Crystal	System	Method	Remark	Total energy referenced to the bulk rutile structure (space group P42/mnm) [meV per cation]
anatase TiO₂ (112) (bulk I41/amd, free-standing slab, 2 cation layers)	clean slab	PBEsol on r2SCAN+rVV10 geometries	not checked against measurements; the film left that phase as it relaxed, and what it became depends on the search; these methods wrongly put other TiO2 phases below rutile	514.9